{"formula": "C on Si's site near the interface of SiO2 on the polar faces of 4H-SiC", "case": "5.2 Å into the amorphous SiO2 from interface 2, the C face, (000-1), of 4H-SiC against SiO2, at a site bonded to 4 O", "xc": "HSE06", "remark": "one site in one model; one charge is only metastable; this method missed its lab check; includes rebonding", "ε_vert(-1 → 0) − E_VBM of 4H-SiC [eV]": 0.54, "reorganization energy in the final charge state, q = -1 → 0 [eV]": 4.85, "mass-weighted displacement ΔQ between charge states 0 and -1 [amu^½ Å]": 10.3}